Calculated properties

O5Sc2Sr2 (C2/m) by r²SCAN → energy of formation -3.42 eV/atom
Mg2ScSn3 (Cmmm) by r²SCAN → energy of formation -0.29 eV/atom
CdIn8 (I4/mmm) by LDA (remark: doubtful: it includes the strain energy of another functional's geometry) → energy of formation 0.02 eV/atom
Sn2TaTe8V (P2/m) by vdW-DF-cx (remark: doubtful: it includes the strain energy of another functional's geometry) → energy of formation -0.20 eV/atom
Cl4Cu3Li (I-42m) by r²SCAN → energy of formation -0.93 eV/atom
As2Ni7Ta (I4/mmm) by GGA-PBEsol → energy of formation -0.27 eV/atom
AsRhS (P2_13) by r²SCAN+D3(BJ) → energy of formation -0.81 eV/atom
CdHgSe6Te4Zn8 (C2) by GGA-PBEsol → energy of formation -0.49 eV/atom
Sc4BBr3Cl2 (C2/m) by TM (remark: doubtful: it includes the strain energy of another functional's geometry) → energy of formation -1.63 eV/atom
NiScTi (Pnma) by PET-OMat-S (machine-learned potential) → energy of formation -0.36 eV/atom
Cs2Rb2RhO4 (Cm) by vdW-DF-cx → energy of formation -1.41 eV/atom
AgSe3Ta (Cmcm) by LDA (remark: doubtful: it includes the strain energy of another functional's geometry) → energy of formation -0.48 eV/atom
BNi2Pt (Cmcm) by r²SCAN → energy of formation -0.24 eV/atom
AlGaPSb (Pm) by r²SCAN → energy of formation -0.36 eV/atom
As2GeZn (Ama2) by SevenNet-l3i5 (machine-learned potential) → energy of formation -0.14 eV/atom; vs experimental value: As2GeZn (I-42d): formation enthalpy = -73.2 kJ/mol
C7Nb2Ta3V2 (R3m) by r²SCAN → energy of formation -0.66 eV/atom